DFT results

Sc2Bi (P4/nmm) / MACE-MPA-0 (machine-learned potential) / cell volume per atom 24.7 Å³ per atom
Tl3SeI (P6_3/mmc) / HSE / calculated largest gap near E_F 1.605 eV / calculated energy separation between the highest filled and lowest empty states 1.605 eV